α-arsenic selenide, Y<sub>As</sub>, 4e Wyckoff site, 3 Se neighbours, mean distance 2.42 Å by HSE06 (remark: this charge state isn't settled) → shortest Y–Se separation, defect charge +2 2.78 Å, displacement of Y from the lattice site in charge state +2 1.24 Å, shortest Y–Se separation, defect charge 0 2.78 Å, displacement of Y from the lattice site in charge state 0 0.72 Å, shortest Y–Se separation, defect charge -2 2.79 Å, displacement of Y from the lattice site in charge state -2 0.72 Å